Relaxed structures from a DFT study of N on O's site near the interface of amorphous Al2O3 on amorphous InGaZn4O7

They can include metastable forms and reference structures, such as a clean host or a free molecule. Learned potentials proposed many of the starting structures, and made any amorphous part.

A periodic cell (Al104Ga22In22NO309Zn88, net moment 1 μB), relaxed in HSE06:
546
Lattice="11 11 0 -11 11 0 0 0 25.5228" pbc="T T T"
Zn 3.572 4.392 0.036
Al -7.38 12.348 0.032
Al 3.618 12.347 0.033
Zn 3.566 15.39 0.032
Zn 0.557 1.345 0.184
O -2.435 7.763 0.165
Zn 0.557 12.343 0.181
O -5.48 14.886 0.162
O 5.514 14.882 0.161
O -2.439 18.763 0.163
Al -0.309 4.592 0.329
Al -0.308 15.587 0.324
Zn 2.244 6.975 0.354
Zn -0.479 7.912 0.419
Zn -5.909 8.636 0.363
Zn 5.092 8.634 0.362
Zn 2.237 17.979 0.367
Zn -0.482 18.908 0.417
Ga -4.354 11.499 0.494
Ga 6.642 11.5 0.492
O -3.995 9.731 0.562
O 7.001 9.731 0.563
In -3.422 5.828 0.66
In -3.423 16.826 0.659
O -7.797 8.846 0.769
O 3.202 8.842 0.764
O 3 5.616 1.419
O -4.986 7.204 1.413
O 6.014 7.202 1.414
Zn -2.379 13.296 1.411
Zn 8.621 13.293 1.413
O 3 16.613 1.419
O -7.038 12.86 1.69
O 3.959 12.861 1.689
O -0.563 1.557 1.826
O -0.563 12.556 1.822
O -3.224 3.979 2.056
O -0.127 4.484 2.113
O 0.872 7.605 2.09
In -3.25 8.454 2.101
In 7.752 8.453 2.1
O -4.127 12.361 2.099
O 6.869 12.361 2.098
O -3.225 14.982 2.056
O -0.124 15.478 2.106
O 0.876 18.602 2.088
In -5.277 14.196 2.26
In 5.723 14.198 2.257
Zn 4.466 6.524 2.375
Zn 4.466 17.524 2.373
O -2.345 6.587 2.545
O -2.337 17.588 2.543
Zn 1.368 5.706 2.567
Zn -8.628 8.904 2.611
Zn 2.371 8.903 2.604
Zn 1.368 16.699 2.568
Zn -0.279 10.899 2.793
Zn 10.727 10.898 2.796
O -1.46 9.361 2.939
O -1.459 20.361 2.937
O -9.314 10.687 3.039
O 1.683 10.685 3.041
Ga -7.939 11.963 3.048
Ga 3.059 11.963 3.046
Zn 0.339 2.799 3.152
Zn 0.338 13.797 3.151
O 4.874 4.874 3.304
O 4.878 15.877 3.302
Zn -0.505 7.699 3.535
Zn -0.505 18.697 3.532
In -2.058 4.826 3.633
O -7.2 7.914 3.618
O 3.798 7.916 3.616
O -4.04 9.582 3.627
O 6.96 9.58 3.624
In -2.057 15.826 3.633
O 2.185 2.453 3.79
O -6.593 11.018 3.844
O 4.404 11.016 3.842
Zn 6.309 11.644 3.85
O 2.183 13.45 3.792
Zn -4.686 11.645 3.853
O 1.962 5.466 4.442
Zn -5.706 8.94 4.439
Zn 5.295 8.937 4.435
O -5.441 13.543 4.357
O 5.548 13.545 4.356
O 1.965 16.461 4.442
In 3.44 3.863 4.635
Ga -2.358 10.004 4.586
Ga 8.642 10.005 4.583
In 3.447 14.858 4.629
O -0.786 3.399 4.683
O -0.785 14.401 4.68
Zn -5.239 5.715 4.832
O -0.726 11.156 4.781
O 10.275 11.155 4.782
Zn -5.238 16.71 4.831
O 0.924 8.378 4.864
O 0.926 19.376 4.86
O -1.034 6.303 5.015
O -1.031 17.303 5.016
Zn 2.611 7.317 5.076
Zn 2.613 18.313 5.075
Zn -9.988 10.319 5.207
Zn 1.018 10.323 5.191
O -3.415 5.015 5.278
O 7.672 11.418 5.348
O -3.413 16.017 5.278
O -3.327 11.415 5.357
O -4.651 7.366 5.558
O 6.347 7.364 5.552
In 0.39 4.832 5.734
Zn -6.738 11.469 5.729
Zn 4.258 11.463 5.729
In 0.392 15.829 5.734
O -2.073 8.62 5.765
O -2.074 19.622 5.764
Ga -2.875 6.859 5.902
Zn -1.582 12.528 5.943
Zn 9.42 12.537 5.934
Ga -2.877 17.86 5.9
O -6.355 15.636 6.083
O 4.643 15.639 6.082
O -5.91 9.739 6.198
O 5.095 9.739 6.192
O -8.59 11.224 6.208
O 2.406 11.22 6.21
In -4.549 14.216 6.183
In 6.448 14.217 6.18
In -0.259 7.935 6.593
In -0.259 18.931 6.589
O 1.808 3.585 6.672
O 1.804 14.582 6.68
O 3.243 7.729 6.85
O 3.245 18.727 6.849
Zn -4.367 10.802 6.915
Zn 6.635 10.805 6.908
Zn 1.52 1.662 7.037
O -5.625 12.456 7.021
O 5.372 12.455 7.021
Zn 1.518 12.659 7.039
O -2.81 13.452 7.147
O 8.186 13.45 7.14
Zn -5.676 8.129 7.231
Zn 5.32 8.13 7.225
O 0.562 6.16 7.418
O 0.563 17.158 7.419
O 0.732 9.464 7.495
Zn -8.231 9.587 7.452
Zn 2.757 9.585 7.46
O 0.737 20.468 7.478
O -0.298 1.468 7.598
O -0.299 12.465 7.604
O -2.261 6.911 7.723
O -2.26 17.911 7.721
Zn 4.691 5.117 7.971
Zn 4.687 16.116 7.97
Zn 2.325 6.789 8.242
O -4.737 15.044 8.188
O 6.257 15.041 8.188
Zn 2.328 17.787 8.239
Zn -1.297 2.859 8.545
Ga 1.976 3.835 8.528
O -5.396 6.755 8.537
O 5.611 6.758 8.529
O -4.228 9.65 8.456
O 6.772 9.657 8.451
Ga 1.975 14.832 8.533
Zn -6.759 12.183 8.581
Zn 4.237 12.179 8.58
Zn -1.293 13.857 8.553
Zn 0.044 21.828 8.648
Zn 0.04 10.827 8.659
Zn -3.687 5.628 8.832
Zn -3.999 13.37 8.808
Zn 6.992 13.364 8.802
Zn -3.679 16.63 8.83
O -7.159 10.3 8.924
O 3.834 10.299 8.926
O -8.439 13.12 8.896
O 2.56 13.118 8.903
Zn -0.746 5.721 8.961
Zn -0.74 16.719 8.963
O 3.122 5.123 9.111
In -2.664 8.513 9.137
In 8.333 8.518 9.129
O 3.121 16.12 9.117
O -2.208 4.468 9.341
O -2.203 15.469 9.347
O 0.402 4.011 9.421
O 0.404 15.009 9.432
O -1.492 10.123 9.712
O 9.513 10.122 9.7
O 2.362 7.737 9.864
O -5.31 12.407 9.934
O 5.684 12.403 9.936
O 2.371 18.737 9.861
Zn -5.287 10.244 10.098
Zn 5.711 10.243 10.094
O -2.431 13.043 10.086
O 8.561 13.04 10.073
O -0.537 7.12 10.28
O -9.819 10.963 10.255
O 1.175 10.963 10.266
O -0.53 18.117 10.279
O -3.454 7.091 10.41
Zn -5.463 7.277 10.4
Zn 5.542 7.277 10.39
O -3.447 18.096 10.408
In -8.141 9.612 10.693
In 2.854 9.609 10.698
Ga -2.426 11.373 10.834
Ga 8.575 11.372 10.823
In -8.851 12.689 10.982
In 2.148 12.686 10.987
Ga -2.575 3.672 11.106
Ga 1.099 7.264 11.08
Ga -2.567 14.677 11.114
Ga 1.108 18.26 11.073
Zn 3.483 5.102 11.232
O -6.227 8.843 11.244
O 4.775 8.842 11.236
Zn 3.481 16.099 11.234
Zn 0.413 4.397 11.385
Zn -0.209 9.965 11.417
O -3.823 10.403 11.387
O 7.185 10.393 11.375
Ga -5.592 13.468 11.399
Ga 5.406 13.465 11.401
O -4.383 14.883 11.366
O 6.608 14.885 11.362
Zn 0.416 15.397 11.396
Zn -0.205 20.97 11.403
O -7.292 14.178 11.489
O 3.706 14.176 11.503
Zn -2.011 6.952 11.73
Zn -2.004 17.957 11.728
O -1.398 4.922 11.841
O -7.514 11.314 11.825
O 3.479 11.308 11.835
O -6.047 6.141 11.947
O 4.967 6.137 11.931
O -1.392 15.928 11.852
O 1.72 5.762 12.047
O 1.212 19.812 12.047
O 1.211 8.814 12.057
O 1.721 16.766 12.06
O 0.735 2.656 12.16
O -1.199 11.427 12.183
O 9.803 11.429 12.168
O 0.737 13.654 12.171
O -1.596 8.647 12.651
O -1.579 19.652 12.652
Zn -4.528 5.29 12.784
Zn -4.52 16.292 12.784
O -2.538 2.626 12.888
O -2.529 13.636 12.909
Zn -6.258 7.85 12.981
Zn 4.766 7.843 12.968
Zn -3.246 9.593 13.038
Zn 7.764 9.589 13.028
Ga -0.806 1.975 13.129
O -5.37 12.637 13.14
O 5.629 12.63 13.141
Ga -0.803 12.972 13.136
Al -6.878 11.534 13.425
Al 4.12 11.529 13.432
O -2.997 6.229 13.613
O -2.991 17.236 13.617
Zn -0.003 8.596 13.729
Zn 0.035 19.579 13.695
Zn -1.329 5.269 13.789
Zn -1.324 16.283 13.802
O 3.056 7.498 13.879
O 3.021 18.535 13.889
Al 2.009 6.064 14.022
Al 2.021 17.073 14.039
O -4.65 8.323 14.116
O 6.366 8.338 14.1
Ga -3.884 13.424 14.124
Ga 7.122 13.415 14.119
Zn -6.687 14.249 14.101
Zn 4.316 14.248 14.094
Zn 1.57 2.685 14.157
O 2.728 4.423 14.234
O 0.215 6.644 14.2
Zn 1.576 13.698 14.162
O 2.738 15.433 14.246
O 0.239 17.671 14.241
O -6.769 9.985 14.344
O 4.25 9.976 14.343
O -7.809 12.656 14.298
O 3.192 12.657 14.302
O -4.812 15.071 14.347
O 6.191 15.062 14.349
O 0.204 1.235 14.417
O -0.472 3.717 14.403
O 0.208 12.249 14.438
O -0.445 14.742 14.41
O -3.802 10.646 14.62
O 7.231 10.653 14.613
N 1.202 9.605 14.904
O 1.246 20.625 14.851
Al -3.419 7.309 14.971
Al -8.137 8.92 14.953
Al 2.919 8.869 14.958
Al -3.422 18.316 14.975
Al -5.212 9.753 15.26
Al 5.817 9.769 15.252
Al -10.623 11.001 15.566
Al 0.303 11.067 15.65
O -1.936 7.825 15.833
O -3.226 12.896 15.791
O 7.805 12.894 15.774
O -1.955 18.827 15.85
O 4.335 5.686 16.017
O 1.804 6.011 15.972
Al 0.17 6.722 16.021
O 9.722 10.424 15.97
O -1.34 10.456 16.009
Al -2.932 11.187 16.02
Al 8.139 11.188 15.991
O 4.357 16.695 16.022
O 1.839 17.02 15.999
Al -0.24 3.786 16.117
Al 2.95 4.448 16.146
Al -0.226 14.797 16.125
Al -5.108 15.785 16.061
Al 5.902 15.777 16.064
Al 0.205 17.722 16.063
O -4.167 6.374 16.238
O -6.407 14.246 16.169
O 4.59 14.248 16.172
Al 2.974 15.444 16.158
O -4.214 17.393 16.219
O 1.491 3.263 16.265
O 1.502 14.272 16.278
O -0.902 5.43 16.587
O -7.81 8.42 16.599
O 3.22 8.372 16.611
O -5.67 11.163 16.568
O 5.335 11.167 16.557
O -0.879 16.439 16.604
O -4.631 8.902 16.71
O 6.38 8.911 16.701
O -3.607 4.157 16.989
O 0.35 8.225 17.019
Al -1.274 8.973 16.966
O -3.603 15.181 16.985
Al -1.267 19.965 16.974
O -10.084 11.545 17.064
Al -6.158 12.787 17.121
Al 4.84 12.783 17.117
O 0.337 19.199 17.076
O 0.801 11.62 17.159
O -1.149 2.884 17.253
O -1.165 13.921 17.256
Al 3.516 6.491 17.415
Al 3.508 17.498 17.412
Al 1.62 2.007 17.534
Al -2.458 5.374 17.54
Al 7.964 13.538 17.53
Al -3.042 13.561 17.533
Al 1.618 13.038 17.569
Al -2.428 16.364 17.56
O 7.741 11.021 17.732
Al -4.581 7.458 17.8
Al 6.42 7.457 17.785
Al 1.934 8.638 17.824
O -3.292 11.01 17.764
Al 1.928 19.66 17.836
O 3.058 4.732 17.932
O -7.713 12.539 17.949
O 3.279 12.528 17.937
O 3.069 15.737 17.943
Al -4.935 10.243 17.993
Al 6.088 10.248 17.975
O 6.167 13.337 18.21
O -4.833 13.352 18.214
O -5.977 6.558 18.439
O 5.023 6.561 18.441
O -3.219 6.605 18.572
O 2.406 7.184 18.627
O -3.218 17.6 18.559
O 2.422 18.206 18.634
O -1.519 9.425 18.667
O -1.517 20.437 18.671
O -8.785 10.041 18.848
O 2.212 10.032 18.816
O 1.093 2.945 18.929
O 1.095 13.98 18.953
Al -0.804 3.081 19.104
O -1.831 4.583 19.096
O -5.03 8.818 19.084
O 5.983 8.822 19.072
O -2.208 12.902 19.082
O 8.789 12.906 19.093
Al -0.806 14.083 19.11
O -1.832 15.585 19.119
Al -2.066 11.141 19.236
Al 8.941 11.145 19.24
Al 3.327 11.329 19.238
O -5.919 11.136 19.334
O 5.086 11.131 19.319
Al -7.676 11.348 19.257
Al 2.504 4.185 19.484
Al 2.516 15.213 19.506
Al -5.265 14.106 19.727
Al 5.741 14.104 19.719
O -4.547 4.697 20.056
O 1.137 5.291 20.077
Al -5.808 5.935 20.081
Al 5.188 5.937 20.082
O 0.728 8.413 20.14
Al -0.999 8.508 20.067
O -7.061 14.114 20.107
O 3.948 14.116 20.105
O -4.552 15.699 20.061
O 1.133 16.316 20.082
Al -0.999 19.516 20.068
Al -2.817 5.628 20.151
Al -2.829 16.639 20.156
O 0.726 19.418 20.156
Al 2.027 6.956 20.335
O -0.332 11.252 20.263
O 10.671 11.256 20.264
Al 2.021 17.974 20.34
Al 1.173 10.146 20.408
Al -9.823 10.152 20.427
O -1.668 7 20.468
O -1.683 18.014 20.466
O 3.569 5.582 20.639
Al -5.96 8.645 20.577
Al 5.048 8.644 20.564
O -3.244 10.813 20.561
O 7.756 10.811 20.556
O 3.571 16.58 20.638
O -8.56 11.429 20.793
O 2.444 11.411 20.773
O -0.469 3.03 20.942
Al -4.895 11.35 20.865
Al 6.104 11.347 20.852
O -0.478 14.03 20.949
O -7.687 8.338 20.983
O 3.318 8.333 20.969
O -5.102 13.072 21.149
O 5.908 13.069 21.141
O -5.147 7.159 21.193
O 5.859 7.16 21.188
Al 0.572 4.357 21.426
Al 0.563 15.364 21.419
O -1.482 9.189 21.645
O -1.479 20.197 21.649
Al -0.255 1.429 21.668
O -5.701 9.99 21.662
O 5.301 9.988 21.653
Al -0.257 12.427 21.665
Al -6.749 13.636 21.848
Al 4.265 13.633 21.841
O 2.191 3.761 22.045
O -2.626 5.549 22.023
O 2.183 14.768 22.034
O -2.629 16.557 22.025
O 1.837 6.643 22.136
O 1.841 17.646 22.142
Al -1.972 7.297 22.19
Al -2.592 10.492 22.226
Al 8.405 10.493 22.225
Al -1.973 18.303 22.191
O 0.948 10.075 22.35
O -10.055 10.085 22.361
Al 3.284 5.337 22.506
O -1.763 12.13 22.526
O 9.234 12.133 22.523
Al 3.282 16.336 22.506
Al -8.654 11.326 22.583
Al 2.349 11.318 22.565
Al 2.981 8.069 22.739
Al -8.017 8.066 22.751
O 3.958 12.147 22.754
O -7.045 12.152 22.772
O -6.286 15.083 22.819
O 4.714 15.079 22.817
O 1.065 1.624 22.933
O 1.072 12.617 22.919
O -0.213 4.815 22.961
O -3.366 7.93 23.009
O 7.632 7.938 23.007
O -4.162 11.328 22.99
O 6.838 11.326 22.99
O -0.217 15.823 22.956
Al -5.023 7.215 23.084
Al 5.977 7.218 23.08
O -6.785 6.822 23.163
O 4.214 6.827 23.156
Al -2.044 4.587 23.34
O -0.561 7.494 23.266
Al -2.045 15.591 23.337
O -0.561 18.498 23.268
Al -0.383 9.309 23.36
Al -5.933 10.567 23.382
Al 5.068 10.568 23.375
O -3.442 14.384 23.397
O 7.557 14.382 23.4
Al -0.386 20.314 23.366
O -7.743 9.848 23.481
O 3.257 9.85 23.473
Al -3.1 12.664 23.544
Al 7.899 12.662 23.545
Al 0.822 6.359 23.648
Al 0.822 17.359 23.649
Al 1.646 3.271 23.77
Al 1.647 14.266 23.759
O -2.035 9.947 23.888
O 8.963 9.951 23.891
Al -4.956 15.22 24
Al 6.042 15.217 24.001
O 2.28 5.094 24.083
O -5.245 8.867 24.082
O 5.753 8.87 24.08
O 2.277 16.088 24.081
O -4.462 5.877 24.214
O 1.942 7.871 24.209
O -4.463 16.881 24.212
O 1.942 18.87 24.218
Al -3.299 8.89 24.547
Al 7.698 8.893 24.546
O -7.988 13.738 24.763
O 3.011 13.733 24.755
Al -8.88 9.573 24.997
Al 2.121 9.573 24.991
O 0.392 3.17 25.093
O -1.921 4.748 25.119
O 0.3 9.539 25.069
O -5.952 11.412 25.077
O 5.046 11.415 25.07
O 0.39 14.164 25.081
O -1.922 15.747 25.118
O 0.299 20.539 25.076
O -2.984 12.475 25.266
O 8.015 12.474 25.267
O 0.348 6.158 25.415
O 0.346 17.155 25.414
O -8.826 11.322 25.492
O 2.174 11.319 25.498
